1. ZnS (space group F-43m), Se on S's site at the intrinsic stacking fault on (111), charge 0: r2SCAN meta-GGA (remark: not checked against measurements) segregation energy at the site closest to the fault plane (negative = bound) -0.001 eV, Δγ per 1% of sites (dilute random solution estimate) 0.1 mJ/m²
2. Pt (space group Fm-3m), (100) surface, unreconstructed: RPBE on rescaled PBEsol geometries (remark: not checked against measurements) surface formation energy 1.61 J/m²; vs measured: Pt (Fm-3m): mean surface energy = 2.28 J/m² (solid at melting point)
3. wurtzite GaN (space group P63mc), Fe on Ga's site next to Sc on Ga's site, charge 0, spin 5/2, about C1 symmetry, nucleus: Fe with 4 N at 1.94 to 1.97 Å, part of the defect and with the most spin: r²SCAN on HSE06 geometries (remark: transition-metal guests' couplings missed their lab check; the orbital term is left out, and may be large) isotropic hyperfine constant a of iron-57 -10.8 MHz, ⁵⁷Fe dipolar hyperfine parameter A_dip (A∥ = A_iso + 2A_dip) 0.10 MHz
4. bare ZrN(100) following hydrogen adsorption, 14.3 × 10¹⁴ cm⁻² H added, removal of one surface atom as Zr(g), 0.84 nm² surface cell: rev-vdW-DF2//r²SCAN+rVV10 (remark: not checked against measurements; a rebuilt layer, which a real surface needn't reach; an upper bound) energy of removal at the most favourable site found, using surface ligands where any are needed 9.37 eV
5. rutile germanium(IV) oxide (space group P42/mnm, tetragonal), Cu dopant on a Ge site (Cu_Ge), overall spin moment 4 μB when the defect charge is +1, 3 μB when it is 0: DD-r²SCAN generalised configuration coordinate offset ΔQ between the +1 and 0 charge states 2.32 amu^½ Å, ΔR_max between charge states +1 and 0 0.19 Å
6. reaction of HF2⁻ with Si(OH)3-CF3 in water that breaks the Si-C bond (cluster model of an as-made or post-plasma low-k film), associative pathway, 3 additional explicit waters, etchant concentration 1 mol/L: PBE0-D3(BJ)/SMD//B3LYP-D4 (remark: this method missed its lab check; the change with temperature is unreliable) log10 of the reaction rate per bond in 1/s from the Eyring equation at 80 °C with 1 M etchant 2.2
7. baddeleyite (zirconium(IV) oxide), Al–Hf complex (Al_Zr–Hf_Zr), charge 0, spin 1/2, about C1 symmetry, nucleus: Zr with 7 O at 2.03 to 2.33 Å, 2.33 Å from the atom with the most spin: r²SCAN on HSE06 geometries (remark: a lower, rearranged state exists; the isotropic part is numerically unsure by about 3 MHz; the isotropic part lacks core polarization; in a test radical the isotropic part was over 25% off the all-electron value) ⁹¹Zr isotropic hyperfine coupling constant 8.79 MHz
8. YAG (yttrium aluminium garnet), Fe dopant on an Al site (Fe_Al), Wyckoff 24d, CN = 4 (O), d_avg = 1.77 Å, μi = μi(elemental phase): rev-vdW-DF2 with HSE06 band edges (remark: not checked against measurements) energy of defect formation with the Fermi level at the gap centre 4.72 eV, favored charge state for the Fermi level at the gap center 0.00 e
9. non-crystalline Na2Si2O5, one triplet O2 molecule, lowest-energy site in one cell, centered 2.54 Å from the nearest atom of the pristine glass, shortest contact O–Na 2.42 Å: r²SCAN+rVV10 (remark: not checked against measurements; a learned potential made the glass; the search can miss sites where the gas takes an electron or reacts) dissolution energy (referenced to the free gas, negative if favorable) -0.15 eV, ZPE correction to E_sol 0.04 eV
10. AlN in the NaCl (B1) structure containing 12.5% beryllium and 12.5% titanium on the metal sites, 0 GPa, Al36Be6Ti6N48 quasirandom supercell, single configuration: r²SCAN+rVV10 (remark: not checked against measurements) lattice constant a 4.054 Å
11. beta-trisilicon tetranitride (space group P63/m, hexagonal), Rh at an interstitial site (Rh_i), charge +2, spin 1/2, about Ci symmetry, nucleus: Si with 4 N at 1.70 to 1.78 Å, 2.81 Å from the atom with the most spin, mean of 2 alike: DD-PBE0 on HSE06 geometries net unpaired spin inside the atomic Voronoi polyhedron 0.000 electrons
12. clean (001) face of HfO2 in the monoclinic phase, surface Hf atom (bonded to 6 O, and to Cl of the adsorbate; 1.1 Å below the adsorbate-free surface's top heavy atom; one of 2 alike) beside intact adsorbed SiCl4, adsorption density 0.95 nm⁻²: HSE06 ΔSCF on r²SCAN+rVV10 geometries (remark: its lab check passed, but had no case like this; the surface is metastable, as it has a lower form; at best metastable, as a reacted form is lower; less sure for a transition metal in a compound) Hf 4f7/2 binding energy shift relative to the substrate peak 0.20 eV
13. Al(dmap)Cl2 adsorbed on Al-terminated NiAl(100), dmap: 1-dimethylamino-2-propoxide: r²SCAN+rVV10//rev-vdW-DF2 (remark: the same calculation in rev-vdW-DF2 missed its lab check) adsorption energy E_ads (negative = bound) -2.85 eV, ΔEf relative to Al(s), CH4(g), H2O(g), NH3(g), HCl(g) and H2(g) -2.01 eV
14. atomic chlorine adsorbed on the silicon-terminated (011) surface of IrSi, lattice setting b < a < c, 1.3 × 10¹⁴ Cl atoms/cm², preferred site: rev-vdW-DF2 perpendicular height of chlorine measured from the outermost atoms of the clean surface 2.24 Å, shortest Cl–Si distance 2.08 Å, Cl Bader charge -0.71 e
15. amorphous gallium zinc oxide with an atomic Ga:Zn ratio of 5:1, Ga atom (bonded to 5 O; 3.68 Å from the defect) at an O vacancy holding one H (charge +1; as H on metal; the missing O was bonded to 3 Ga and 1 Zn; nearest metals Ga at 1.7 Å, Ga at 2.1 Å, Ga at 2.3 Å, Zn at 2.8 Å and Ga at 3.5 Å): r2SCAN meta-GGA (remark: not checked against measurements; a learned potential made the glass; without the cell's charged background, about 0.2 eV higher per unit of positive charge; with the core hole its sign may differ) ΔEB(Ga 1s, initial state) with respect to the pristine-film Ga average 0.04 eV, change in the atom's initial-state Ga 1s binding energy on introducing the defect 0.01 eV
16. bare Cu2O (111) substrate, O atom (bonded to C, and to Cu of the surface; accepting an H bond from O) of intact adsorbed acetylacetone (enol), adsorption density 0.81 nm⁻²: HSE06 ΔSCF on r²SCAN+rVV10 geometries (remark: not checked against measurements; another termination may be more stable; the surface is metastable, as it has a lower form; includes a rearrangement of the slab; less sure, as electrons probably drifted into a level that the hole pulls down) O 1s core-electron binding energy (CEBE) shift referenced to O attached to C in an isolated Hacac molecule 0.31 eV
17. bond scission of adsorbed CH3NC(CH3)O that gives CH3CNCH3* and O* on copper (111): RPBE//rev-vdW-DF2 activation barrier relative to the adsorbed reactant 2.15 eV
18. silicon substituting for tin in a free-standing black-phosphorus-like puckered SnS monolayer: rev-vdW-DF2 (remark: the same atoms are lower as another defect; such values missed their lab check) double donor level (+/2+) above Ev -0.20 eV, double donor level (+/2+) below Ec 1.71 eV, position of the +2/+1 defect transition level relative to E_vac -4.99 eV, donor level (0/+) above Ev 0.17 eV, donor level (0/+) below Ec 1.33 eV, position of the +1/0 defect transition level relative to E_vac -4.62 eV
19. zircon-type hafnium(IV) silicate, N–vacancy complex (N_O–V_O), charge +3, atom: O with 1 N at 1.57 Å, 1 Si at 1.72 Å and 1 Hf at 2.16 Å, 1.6 Å from the defect: r2SCAN meta-GGA net Bader charge on O in the ground state -1.09 e, shift in the QTAIM atomic charge of O from its value in the defect-free crystal 0.39 e
20. tetragonal MgZnSe2 (space group P-4m2, tetragonal), C dopant on a Zn site (C_Zn), alloy with an ordered atomic arrangement: r²SCAN+rVV10 (remark: the spin is unsure) N_unpaired (q = +2) 0.0, N_unpaired (q = +1) 1, N_unpaired (q = 0) 0.0, N_unpaired (q = -1) 1, N_unpaired (q = -2) 2, C site-projected magnetic moment inside the PAW augmentation sphere, defect charge +1 0.36 Bohr magnetons
21. Ni3Al (space group Pm-3m), interstitial Br, most stable site, Br next to 6 Ni, host Ni displaced off the lattice sites, Br taken from Br2 gas: RPBE on rescaled r²SCAN geometries (remark: not checked against measurements; run without spin, though r2SCAN would give the crystal moments; the small cell strains the interstitial, raising its energy) dissolution energy neglecting zero-point vibrations 5.53 eV, energy of dissolution (r2SCAN ZPVE included) 5.57 eV
22. Cu3Sn (space group Pmmn), cleavage on the (100) plane, D0a structure, axes b < c < a, with a stepped cut in a cell of 4.28 × 9.56 Å: PBEsol on rescaled r²SCAN geometries (remark: not checked against measurements) relaxed W_sep (two-surface total, lowest-energy r2SCAN geometry found) 2.43 J/m²
23. cleavage of the Si–O bond by HF in water for the Si(OH)2F-OSi(OH)3 cluster model of SiO2, associative pathway, 4 additional explicit waters, etchant concentration 1 mol/L: ωB97M-V/SMD//B3LYP-D4 (remark: this method missed its lab check) free energy of the product complex with respect to the isolated reactants at 25 °C 10.2 kJ/mol
24. ZrO2 (polar orthorhombic, No. 29) doped with Ca and Mo on 6.25% and 6.25% of the cation sites respectively, 0 GPa, Zr28Ca2Mo2O64 quasirandom supercell, single configuration: r2SCAN meta-GGA mean static dielectric constant at fixed strain 30.1, static dielectric constant for E ∥ a (long axis), clamped cell 22.8, static dielectric constant along b at fixed strain 31.9, εcc(0) at fixed strain, c being the polar axis 35.5